Simulation summary

Compound & Space group & Case & Method & Result \\
\hline
Sn3TeSe8 & R-3m & interstitial Se, in the growth that favours it most & r2SCAN+rVV10 with HSE06 band edges & formation energy at the VBM for charge state +2 1.22 eV; formation energy at the VBM for charge state +1 1.26 eV; formation energy at the VBM for charge state 0 1.08 eV \\
Pd25Ge9 & P-3 & (10-11) surface, ending in 2 Pd (out of 3 Pd) over Pd & r2SCAN meta-GGA & WF 4.61 eV \\